Simulation summary

RPBE//rev-vdW-DF2 run on CH3 adsorbates on η2-CuAl(001) with Al/Cu termination, b < c < a axis convention, periodic surface cell of 1.23 square nanometres (remark: not checked against measurements; the surface itself rearranges; at best metastable in rev-vdW-DF2; may be far too high, as forms that rebuild the surface were set aside) finished: mean adsorption energy per adsorbate (negative if bound) (10.6 per nm²) = -1.16 eV
rev-vdW-DF2 run on adlayer of cod molecules on the (100) surface of iridium, 1.19 nm² cell, cod: 1,5-cyclooctadiene (remark: not checked against measurements) finished: mean adsorption energy per adsorbate (negative if bound) (0.8 per nm²) = -2.84 eV, mean adsorption energy per adsorbate (negative if bound) (1.7 per nm²) = -2.80 eV, mean adsorption energy per adsorbate (negative if bound) (3.4 per nm²) = -2.11 eV